Simulation summary

Crystal, Case, Functional, Remark, Common logarithm of the pseudo-unimolecular rate constant in s⁻¹ at 200 °C with the co-reactant at 100 Pa, Common logarithm of the pseudo-unimolecular rate constant in s⁻¹ at 300 °C with the co-reactant at 100 Pa, Common logarithm of the pseudo-unimolecular rate constant in s⁻¹ at 400 °C with the co-reactant at 100 Pa
the gas-phase reaction PtMe2(cod) + H2O → PtMe(OH)(cod) + CH4, "cod: 1,5-cyclooctadiene", transition-state theory on ωB97M-V//PBE0-D3(BJ), not checked against measurements; the barrier from the reactants' complex may be much higher, -12.7, -10.1, -8.2
the gas-phase reaction Ru(EtCp)(dmpd) + HF → Ru(dmpd)F + EtCpH, "dmpd: 2,4-dimethylpentadienyl", transition-state theory on r2SCAN-D4//PBE0-D3(BJ), not checked against measurements; the saddle lies below the separated products; the barrier from the reactants' complex may be much higher, -10.3, -6.8, -5.1